Simulation summary

1. the second transition state in the aqueous cleavage of the Si-O bond of Si(NHSiH3)2(OH)-OSiH3 (a cluster model of silicon oxynitride) by water, 3 further explicit waters, in pure water, associative path; at this point: Si-O breaks and H transfer: ωB97M-V/SMD//B3LYP-D4 Si-O Wiberg bond order (bond to the leaving group) 0.37, intrinsic atomic orbital charge on the central Si 1.77 e, intrinsic atomic orbital charge on the leaving O -0.93 e
2. clean Pt(111) surface, tetrakis(dimethylamido)hafnium adsorbed on a full inhibitor layer of bis(dimethylamino)dimethylsilane (bound by SiMe2(NMe2)2 → SiC6H17N2* + ½ H2; 1.2 per nm²), less one molecule per cell,, simulation cell cross-section 1.67 nm²: rev-vdW-DF2//r2SCAN+rVV10 (remark: not checked against measurements) molecular adsorption energy (negative if bound) -2.65 eV